Calculated properties

According to RPBE//r2SCAN+rVV10, ethanethiol adsorbed on bare Ru(0001) slab (1.01 nm² periodic slab model) (remark: not checked against measurements) has a ΔE<sub>ads</sub> for the molecularly adsorbed state (negative = stable) of -0.70 eV.
According to r2SCAN+rVV10, bis(tert-butylimido)bis(dimethylamido)molybdenum adsorbed on a full inhibitor layer of (dimethylamino)trimethylsilane (bound by SiMe3(NMe2) → SiC5H14N* + ½ H2; 2.0 per nm²), less one molecule per cell, on bare W(110) (1.48 nm² cell) (remark: not checked against measurements; the inhibitors move aside, over an unknown barrier) has a ΔE<sub>ads</sub> for the molecularly adsorbed state (negative = stable) of -3.34 eV.